formula & space group & case & theory & remark & result \\
\hline
tin zinc oxide SnZnO$_{2}$ & P4mm & - & r2SCAN & doubtful & reciprocal of the direction-averaged inverse hole effective mass 1.113 m0 \\
ordered Ge$_{0.125}$Si$_{0.875}$ & Amm2 & (100)-plane biaxial strain: +0.5% & PBEsol & - & reciprocal of the direction-averaged inverse hole effective mass 0.194 m0 \\
BSbO$_{4}$ & I4$_{1}$/amd & - & PBEsol & - & reciprocal of the direction-averaged inverse hole effective mass 1.707 m0; arithmetic mean of the Voigt and Reuss shear moduli 129.4 GPa; aggregate Young's modulus Y (VRH) 326.5 GPa; elastic modulus C$_{11}$ 443.7 GPa; elastic modulus C$_{12}$ 12.10 GPa \\
Li2TaNbO6 & R3 & at 4.5 GPa & LDA & doubtful & reciprocal of the direction-averaged inverse hole effective mass 3.443 m0 \\
MgPbO2 & P4mm & - & MS2 & - & reciprocal of the direction-averaged inverse hole effective mass 0.894 m0 \\
tantalum vanadium oxide TaVO$_{5}$ & P2$_{1}$/m & uniaxial strain ∥ [100]: -3% & r2SCAN & - & reciprocal of the direction-averaged inverse hole effective mass 2.214 m0; strain energy 11.48 meV per atom; stress along the uniaxial loading direction (positive for tension) -11.44 GPa \\
barium scandium niobium oxide Ba$_{2}$ScNbO$_{6}$ & Pmm2 & - & WC & doubtful & reciprocal of the direction-averaged inverse hole effective mass 1.605 m0 \\
ordered YTa$_{0.5}$Nb$_{0.5}$O$_{4}$ & C2 & uniaxial strain ∥ [001]: +1.5% & PBE & - & reciprocal of the direction-averaged inverse hole effective mass 1.760 m0 \\